1. bare Mo(110) compared with amorphous Al₂O₃ with 7.2 F per nm², initial uptake of bis(ethylbenzene)molybdenum with no inhibitor, precursor partial pressure 10 Pa: transition-state theory on optB88-vdW//r2SCAN+rVV10 (no better than guessing on published processes) (remark: r2SCAN+rVV10 missed its lab check on sticking probabilities; first steps on ideal surfaces, not a film's selectivity; one patch of a glass that a learned potential made; the slab has a lower form; this approach missed its lab check on selectivity; uptake on Mo(110) may be too high; uptake on fluorinated Al2O3 is rough) log10 of the uptake rate on Mo(110) over that on fluorinated Al2O3 (250 °C) 12.6, log10 of the uptake rate on Mo(110) over that on fluorinated Al2O3 (350 °C) 10.9